Computed values

crystal; space group; functional; remark; net magnetic moment [μB/atom]
Ta2RhIrSn2; Pmma; r2SCAN meta-GGA; -; 0.00
tetragonal ordered Cs₀.₂Na₀.₈Br; I4mm; r²SCAN+rVV10; -; 0.00
Sc3ZrSi4; Pmm2; r2SCAN meta-GGA; -; 0.00
hexagonal Pt1 Te2; P6₃/mmc; r²SCAN+rVV10; -; 0.00
TiTaAlB6; P-6m2; DFT (PBE); -; 0.00
trigonal Br2 Eu6 F1 N3; P-3m1; r2SCAN meta-GGA; the magnetic order is undecided; 3.50
monoclinic Co3 Fe1 Se8; P2/m; r²SCAN+rVV10; -; 0.25
rhombohedral Ir4 Sb1 Te7; R3; vdW-DF-cx; -; 0.00